a Ga vacancy near the interface of pseudomorphic Al0.25Ga0.75N on GaN(0001) (1.0 Å into the Al0.25Ga0.75N from interface 2, the N face, (000-1), of GaN against Al0.25Ga0.75N, at a site bonded to 4 N) was studied in DFT-HSE06 (remark: one site in one model; this method missed its lab check), where its effective correlation energy U (negative for negative-U behavior), charge state -1 equals 0.40 eV and its effective correlation energy U (negative for negative-U behavior), charge state -2 equals 0.39 eV.
The reaction NH3(g) → N(surface) + 3/2 H2(g) on Si(100) slab with N surface coverage of 13.5 atoms per square nanometre, built from the bare p(2×2) surface with buckled dimers (1.18 nm² surface cell) was studied in HSE06//r2SCAN+rVV10 (remark: r2SCAN+rVV10 missed its lab check on metals; a rebuilt layer, which a real surface needn't reach), where its ΔEr averaged over coverage from 0 to this value equals -0.38 eV.
one Rh atom adsorbed on two epitaxial Rh monolayers constrained to the in-plane lattice of their Cu(111) substrate was studied in transition-state theory on PBEsol (remark: not checked against measurements; a lower route may have been missed; the adatom is partly embedded, or the surface buckles under it; probably depends on the cell's size; the added element's arrangement is assumed; the prefactor is assumed, and may be tenfold off), where its single-path hopping rate in the most favorable direction at 25 °C equals 48000 s⁻¹, its single-path hopping rate in the most favorable direction at 100 °C equals 2.6e+06 s⁻¹, its single-path hopping rate in the most favorable direction at 250 °C equals 2.6e+08 s⁻¹ and its single-path hopping rate in the most favorable direction at 400 °C equals 3.6e+09 s⁻¹.
Within PBEsol ΔSCF on HSE06 geometries, an O atom (bonded to 3 Al at 1.74 to 1.90 Å; 2.2 Å from the defect's centre; 3.0 Å into the amorphous Al2O3 from the interface at the Ga face (0001) of Al0.25Ga0.75N) at an O vacancy (charge 0; 3.6 Å into the amorphous Al2O3 from the interface at the Ga face (0001) of Al0.25Ga0.75N) in a stack of Al2O3-covered Al0.25Ga0.75N(0001) (remark: atoms' shifts narrowly missed their lab check; one small model of the interface; the glass has partly ordered) is found to have a ΔBE(O 1s) vs. the interior mean of defect-free amorphous Al2O3 of -0.45 eV, an O 1s initial-state shift with respect to the average binding energy in the interior of the amorphous Al2O3 without the defect of -0.40 eV and an O 1s binding energy shift arising from final-state effects, relative to the average line inside the amorphous Al2O3 in the absence of the defect of -0.05 eV.
C on O's site next to W on Hf's site in monoclinic HfO2 (P21/c) (in its lowest form at each charge) was studied in DFT-HSE06 (remark: the supercell may bias an open shell's anisotropy; not checked against measurements), where its shift of the defect formation energy on -1.5% hydrostatic volume change, q = -2, Fermi level pinned at the valence band maximum equals 118 meV, its shift of the defect formation energy on +1.5% hydrostatic volume change, q = -2, Fermi level pinned at the valence band maximum equals -72 meV, its strain-induced shift in formation energy under -2% in-plane biaxial strain on (001), q = -2, EF = E_VBM equals 256 meV, its strain-induced shift in formation energy under +2% in-plane biaxial strain on (001), q = -2, EF = E_VBM equals -188 meV, its change in defect formation energy at -1% strain under uniaxial stress along [100], charge state -2, Fermi level at the VBM equals 114 meV and its change in defect formation energy at +1% strain under uniaxial stress along [100], charge state -2, Fermi level at the VBM equals -107 meV.
Within PBEsol on HSE06 geometries, the Hf-N pair (Hf(Si)–N(O)) in α-quartz SiO2 (#154) (charge +2, spin 1/2, about C1 symmetry, nucleus: Si with 4 O at 1.58 to 1.74 Å, 2.74 Å from the atom with the most spin) is found to have a Voronoi spin population of the atom of 0.004 electrons.
one HF molecule on free-standing graphene with a four-atom hole (one C and its three neighbours) was studied in RPBE-D3(0) on r2SCAN+rVV10 geometries (remark: r2SCAN+rVV10 missed its lab check on the few such cases measured), where its E_ads (physisorption, negative = bound) equals -0.166 eV.
an O vacancy holding one H in amorphous In-Al oxide (In:Al = 2:1) (mean over sites) was studied in HISS (remark: a learned potential made the glass; not checked against measurements; some of its traps are shallow in r2SCAN, and may ionise in a larger cell; at some sites another trap is over 1 eV lower), where its (+1/−1) CTL below the CBM equals -0.37 eV and its position of the +1/-1 charge-state transition below the conduction band bottom, once each charge state has taken any downhill hop equals -0.47 eV.
Within DFT-r2SCAN, Sb substituting for Si at the coincidence interface of C54 TiSi2(001) with bcc Ta(110) (substituting on the most compressed Si site, one solute atom per 1.18 nm², matched at 6:15 surface cells, rotated by 10.7°, Ta strained by 1.6% and 0.2%, with a the shortest axis and c the longest) (remark: not checked against measurements; an idealized interface, with no sites tried inside the Ta) is found to have a solute segregation energy, referenced to a substitutional site in bulk TiSi2 (negative values favour segregation) of 0.44 eV.
The Ge-Nb pair (Ge(Zr)–Nb(Zr)) in baddeleyite (ZrO2) (charge -2, spin 1/2, about C1 symmetry, nucleus: Zr with 7 O at 2.05 to 2.28 Å, 3.42 Å from the atom with the most spin) was studied in PBEsol on HSE06 geometries (remark: hardly checked against measurements for such a metal; the isotropic part lacks core polarization), where its ⁹¹Zr anisotropic hyperfine coupling constant b (A∥ = a + 2b) equals -0.65 MHz.
Within DFT-PBEsol, atomic carbon adsorbed on the (110) surface of cubic RuAl (#221) (step-site C bonded to 1 edge plus 1 terrace Ru neighbors, non-reconstructed (5 4 -1) slab, steps ∥ [1-11], 10.9 Å terraces, 10.3 Å of step per adsorbate) is found to have a height h above the ideal (unrelaxed) step edge of 1.07 Å, a Δx from the unrelaxed step edge (+x towards the lower terrace) of -1.00 Å and a shortest C-Ru interatomic distance of 1.84 Å.
F on O's site in amorphous In-Ga-Zn oxide (In:Ga:Zn = 10:1:1) (Fermi level at the conduction band minimum, against ½F2 and ½O2) was studied in DD-PBE0 (remark: a learned potential made the glass; not checked against measurements; some sites trap no further electrons), where its site-to-site standard deviation of the formation energy in charge state +1 equals 0.31 eV.
Within LAK on r2SCAN geometries, an O atom (bonded to 4 Zn at 1.89 to 2.04 Å) in amorphous In-Ga-Zn oxide (In:Ga:Zn = 5:1:6) (defect-free, quenched sample 7) (remark: such values missed their lab check; a learned potential made the glass) is found to have a ¹⁷O quadrupole coupling constant (C_Q) of 1.62 MHz.
Within B2GP-PLYP-D3(BJ)//ωB97X-D3(BJ), the gas-phase dissociation In(NH2)(NHtBu)2 → In(NH2)(NHtBu) + NHtBu (remark: not checked against measurements) is found to have a bond cleavage energy at 0 K of 2.83 eV.
Within DFT-r2SCAN, a Zn atom (bonded to 4 O; 2.81 Å from the defect) at an O vacancy (charge +2; the missing O was bonded to 1 In and 3 Zn; nearest metals Zn at 2.1 Å, Zn at 2.1 Å, In at 2.5 Å, Zn at 2.8 Å and In at 3.3 Å) in amorphous In-Zn oxide (In:Zn = 1:3) (remark: not checked against measurements; a learned potential made the glass; without the cell's charged background, about 0.2 eV higher per unit of positive charge; with the core hole its sign may differ) is found to have an initial-state Zn 1s core-level binding energy shift relative to the Zn average in the defect-free film of 0.46 eV and an initial-state Zn 1s core-level shift (CLS) from the same atom's binding energy in the pristine structure of 0.35 eV.
An O atom (bonded to 1 In and 2 Ga; 3.95 Å from the defect) at interstitial H (charge +1; as a hydroxyl; nearest metals Ga at 2.3 Å, Ga at 2.5 Å, Ga at 2.6 Å, Ga at 3.0 Å and Ga at 3.2 Å) in amorphous InGaO_x (In/Ga = 1/5) was studied in DFT-r2SCAN (remark: such values missed their lab check; a learned potential made the glass), where its ¹⁷O quadrupole coupling constant (C_Q) equals 4.62 MHz and its quadrupolar asymmetry equals 0.28.